{"formula": "AlN (wurtzite), Dy content 33.3% of cation sites", "case": "fully relaxed Al32Dy16N48 supercell, one special quasi-random structure", "xc": "r2SCAN+rVV10", "average Born effective charge of Al perpendicular to the c axis [e]": 2.63, "average Born effective charge of Al along the c axis [e]": 2.74, "average Born effective charge of Dy perpendicular to the c axis [e]": 3.11, "average Born effective charge of Dy along the c axis [e]": 3.31, "average Born effective charge of N perpendicular to the c axis [e]": -2.79, "average Born effective charge of N along the c axis [e]": -2.93}
{"formula": "Al", "sg": "Fm-3m", "case": "Fe on Al's site", "xc": "PBEsol + defect scattering theory", "remark": "it's magnetic in only some functionals", "residual resistivity per atomic percent in the dilute limit [μΩ cm per at.%]": 5.25}
{"formula": "In-Ga-Zn oxide (amorphous, 3:1:1 metal atomic ratio)", "case": "14 Zn atoms, defect-free, melt-quenched sample 3", "xc": "LAK on r2SCAN geometries", "remark": "such values missed their lab check; a learned potential made the glass", "mean absolute C_Q(⁶⁷Zn) (all sites) [MHz]": 25.7, "mean absolute value of C_Q (e²qQ/h) for ⁶⁷Zn in the 12 ZnO4 polyhedra [MHz]": 25.4}
{"formula": "Ru(cymene) adsorbed on Ru(0001)", "case": "cymene: p-cymene", "xc": "RPBE//rev-vdW-DF2", "remark": "the same calculation in rev-vdW-DF2 missed its lab check", "formation energy w.r.t. Ru(s) + CH4(g) + H2(g) [eV]": 10.37}
{"formula": "diamond cubic silicon", "sg": "Fd-3m", "case": "oxygen interstitial adjacent to a gold substitutional, charge 0, spin 1/2, about Cs symmetry, nucleus: Si with 3 Si at 2.33 to 2.40 Å and 1 Au at 2.37 Å, 4.11 Å from the atom with the most spin", "xc": "HSE06", "N↑ − N↓ in the atom's Voronoi cell [electrons]": 0.014, "s contribution to the site's PAW-sphere spin magnetisation [electrons]": -0.002, "p-projected spin magnetization within the atom's PAW sphere [electrons]": -0.001, "d-projected spin magnetization within the atom's PAW sphere [electrons]": 0.004}
{"formula": "clean Ir(111) surface", "case": "C atom (bonded to 3 H and Al) of intact adsorbed AlMe2(OiPr), adsorption density 0.98 nm⁻²", "xc": "RPBE ΔSCF on r2SCAN+rVV10 geometries", "remark": "its lab check passed, but had no case like this; partly dissociated, with a bond stretched by over 18%", "C 1s binding energy (referenced to the Fermi level, calibrated to one measured line) [eV]": 283.20}
{"formula": "isolated neutral As–Nb atom pair", "case": "state: lowest found, ratio: interaction energy / unscreened nuclear repulsion energy", "xc": "scalar-relativistic r2SCAN", "remark": "not checked against measurements", "V(r)/[Z₁Z₂e²/(4πε₀r)] at a separation of 0.7 Å": 0.0228, "V(r)/[Z₁Z₂e²/(4πε₀r)] at a separation of 0.8 Å": 0.0159, "V(r)/[Z₁Z₂e²/(4πε₀r)] at a separation of 0.9 Å": 0.0114, "V(r)/[Z₁Z₂e²/(4πε₀r)] at a separation of 1 Å": 0.00819, "V(r)/[Z₁Z₂e²/(4πε₀r)] at a separation of 1.1 Å": 0.00587, "V(r)/[Z₁Z₂e²/(4πε₀r)] at a separation of 1.2 Å": 0.00417}
{"formula": "non-crystalline InGaZnO4", "case": "O atom (bonded to 1 In, 1 Ga and 1 Zn; 3.26 Å from the defect) at interstitial H (charge +1; as a hydroxyl; nearest metals Zn at 2.3 Å, Zn at 2.5 Å, In at 2.5 Å, In at 2.6 Å and In at 2.8 Å)", "xc": "HSE06 on r2SCAN geometries", "remark": "such values missed their lab check; a learned potential made the glass", "¹⁷O QCC (C_Q) [MHz]": 5.04}